## a-HfO$_{2}$ with an OH site density of 6.7 sites/nm², MoO2Cl2 adsorbed, surface cell area 1.19 nm², p = 10 Pa
transition-state theory on r2SCAN+rVV10 results
remark: not checked against measurements; one patch of a glass that a learned potential made
log10(equilibrium coverage) of the molecularly adsorbed species at 250 °C, as a fraction of sites and with reactions neglected: 0.0

## the reaction Al(C2H5)2(acac)* → Al(C2H5)2* + acac* on Al/Ni-terminated NiAl(110), acac: acetylacetonate
r2SCAN+rVV10//rev-vdW-DF2 results
remark: the same calculation in rev-vdW-DF2 missed its lab check; DFT didn't follow the whole path
activation energy (E$_{a}$) relative to the adsorbed reactant state: 1.22 eV
E$_{a}$,app (from the gas-phase reactant): -0.11 eV

## amorphous In-Zn-O with In:Zn = 1:3, O atom (bonded to 2 In and 2 Zn; 3.95 Å from the defect) at an O vacancy (charge +2; the missing O was bonded to 1 In and 3 Zn; nearest metals Zn at 2.0 Å, Zn at 2.3 Å, In at 2.6 Å, Zn at 2.7 Å and Zn at 3.3 Å)
r2SCAN results
remark: not checked against measurements; a learned potential made the glass; without the cell's charged background, about 0.2 eV higher per unit of positive charge; with the core hole its sign may differ
ΔE$_{B}$(O 1s, initial state) with respect to the pristine-film O average: 0.10 eV
O 1s BE shift (initial state only, same atom, defective minus pristine): -0.03 eV

## neutral K atom interacting with a neutral Hf atom in vacuum, lowest-energy state found, separate α and β spatial orbitals
scalar-relativistic LDA results
remark: unlike r2SCAN's
N$_{α}$ − N$_{β}$ at R = 0.4 Å: 1
N$_{α}$ − N$_{β}$ at R = 0.6 Å: 1
N$_{α}$ − N$_{β}$ at R = 0.7 Å: 1

## gaseous BOCl2, name: dichlorooxoboron
B2GP-PLYP-D3(BJ)//ωB97X-D3(BJ) results
remark: not checked against measurements; not a one-electron transition, so may not be a spectrum's first strong band
vertical IE: 12.19 eV

## pristine NiSi(010) in the Pnma setting with b as the smallest lattice parameter, Cl atom (bonded to Mo, and to Ni of the surface) of intact adsorbed MoOCl4, θ = 0.89 nm⁻²
RPBE ΔSCF on r2SCAN+rVV10 geometries results
remark: its lab check passed, but had no case like this; the thin slab distorts; the surface is metastable, as it has a lower form; at best metastable, as a reacted form is lower
BE(Cl 2p3/2) relative to the Fermi edge with single-line experimental calibration: 198.37 eV

## gallium mononitride (GaN), Ga-site Ni, charge 0, spin 3/2, about C3v symmetry, nucleus: Ga with 4 N at 1.95 Å, 5.51 Å from the atom with the most spin, mean of 3 alike
HSE06 results
remark: the isotropic part lacks core polarization
smallest-magnitude principal value of the ⁶⁹Ga hyperfine tensor: -0.66 MHz
middle principal value of A(⁶⁹Ga) by magnitude: -0.99 MHz
⁶⁹Ga A-tensor eigenvalue of largest magnitude: -1.02 MHz

## gas-phase reaction ZnH(CF3) → Zn + CHF3
transition-state theory on ωB97M-V//PBE0-D3(BJ) results
remark: not checked against measurements; the program warned about an electronic state
log10 of the high-pressure-limit rate constant in s⁻¹ at 200 °C: -21.0
log10 of the high-pressure-limit rate constant in s⁻¹ at 300 °C: -14.8
log10 of the high-pressure-limit rate constant in s⁻¹ at 400 °C: -10.5